Calculated properties

| Crystal | Symmetry | Case | Functional | Remark | Result |
|---|---|---|---|---|---|
| F4 Rb1 Sc1 | Cmcm | - | DFT-r2SCAN | - | atomic volume 17.7 Å³/atom |
| Cu2BeSiSe4 | I-42m | - | r2SCAN+rVV10 | - | calculated band gap 1.00 eV |
| Li2BaSrGa2N4 | P21 | - | DFT-r2SCAN | - | atomic volume 14.1 Å³/atom |
| Ag2 Hf1 O6 Te1 | P-31c | - | DFT-HSE06 | - | calculated band gap 1.84 eV |
| Li2 Os1 Si1 | I4/mmm | - | DFT-r2SCAN | - | E_form -0.18 eV atom⁻¹ |
| Ca5InGe9O24 | Cm | - | DFT-HSE06 | - | density 4.92 g/cc |
| Ir2 Ru2 V1 | C2/c | - | DFT-r2SCAN | - | rms Fermi velocity 3.31 10⁵ m/s; plasma frequency ωp along a 3.77 eV; plasma frequency ωp along b 4.17 eV; plasma frequency along the c axis 4.14 eV |
| N1 Nb2 Se2 | R-3m | - | r2SCAN+rVV10 | - | density 7.03 g/cc; formation energy with respect to competing phases 97 meV/atom; cohesive energy (E_coh) 5.82 eV atom⁻¹; DOS(EF) 0.58 per eV per atom |
| B1 Fe2 O6 Rh1 | P2_12_12_1 | - | r2SCAN+U | - | FM stabilisation energy against the most favourable competing order -150 meV per magnetic atom |
| Cs6 Ga4 Li1 Nb1 S12 | C2 | (310) surface plane | DFT-r2SCAN | - | γ_surf 0.14 J/m² |
| As1 Br1 Cd3 I2 | Pm | point defect V(I) | the study of a defect in DD-RSH-CAM (on r2SCAN+rVV10's structures) | - | DD-RSH-CAM acceptor ionisation energy of the defect, measured from the valence band edge 1.44 eV; DD-RSH-CAM depth of the deepest anion vacancy defect level, measured from the nearer of the VBM and CBM 1.09 eV; DD-RSH-CAM donor transition level below the conduction band minimum 1.09 eV |
| C2 W1 Y2 | C2/c | (10-1) surface plane | DFT-r2SCAN | - | WF 3.07 eV |
| defect chalcopyrite HgAl2Te4 | - | point defect Ag(i) | r2SCAN+rVV10 | sensitive to the k-mesh, may include the filling of a band | Eb of one added Ag atom -1.11 eV |
| NaCa4GaAs2Te3 | P21/c | (101) surface | r2SCAN+rVV10 | - | γ_surf 0.58 J/m² |
| Gd1 H1 Hf7 O15 | P1 | - | DFT-r2SCAN | the magnetic order is undecided | magnetic moment per atom 0.29 μB/atom |
| O3 Rb1 W1 | Pm-3m | - | r2SCAN+rVV10 | - | E_form -2.29 eV atom⁻¹ |
| Lu1 Ni5 | P6/mmm | - | DFT-r2SCAN | - | magnetic moment per atom 0.33 μB/atom |
| B20 CoGe | P213 | - | DFT-PBEsol | - | E_form -0.30 eV atom⁻¹ |
| TlBa6Lu2Ta3O18 | I4/m | - | DFT-HSE06 | - | calculated E_gap with SO coupling 4.16 eV |
| Al2 As1 Li1 S4 Zn2 | C2 | - | DFT-HSE06 | - | calculated Eg (direct) 3.73 eV |
| Ge1 Ta1 W2 | P4/nmm | - | DFT-PBEsol | - | E_form -0.09 eV atom⁻¹ |
| Cs2Ag7Cd8 | P-3 | - | r2SCAN+rVV10 | - | atomic volume 28.1 Å³/atom |
| Al5 N9 Sn7 Ti18 | Amm2 | - | DFT-r2SCAN | - | shear modulus 97 GPa; Young's modulus 237 GPa |
| Cs1 Sc2 Te2 Th1 | Amm2 | - | DFT-r2SCAN | - | magnetic moment per atom 0.00 μB/atom |
| Ca3 O16 Sc8 Th1 | Pmn2_1 | - | DFT-r2SCAN | - | magnetic moment per atom 0.00 μB/atom |
| Al3 Cu1 Ni2 | Cmmm | point defect V(Cu)[0], Cu-rich limit | DFT-r2SCAN | - | defect formation enthalpy ΔHf 0.40 eV |
| As1 Cs1 S5 Se1 | Pmn2_1 | - | r2SCAN+rVV10 | - | shear modulus 4 GPa; Young's modulus 10 GPa |
| Al4 Ge1 Mg1 N6 | P2_1 | - | DFT-r2SCAN | - | K0 195 GPa |
| Co1 Fe6 Zn1 | P4/mmm | - | DFT-r2SCAN | - | E_form -0.05 eV atom⁻¹ |
| Al2 Ca1 Pt2 | I4/mmm | (101) surface plane | DFT-r2SCAN | - | γ_surf 1.33 J/m² |
| CsSc6Zr3Te12 | P-62m | - | r2SCAN+rVV10 | - | magnetic moment per atom 0.00 μB/atom |
| Ag2 As8 Ca4 Cd3 Mg3 | P3m1 | - | DFT-r2SCAN | - | shear modulus 29 GPa; Young's modulus 74 GPa |